Calculated properties

PET-OMAD-S (machine-learned potential) gives Al2Mo in P4/mmm a bulk modulus of 112 GPa.
GGA-PBE predicts that antifluorite lithium sulfide has an electron band mass of 0.40 m_e.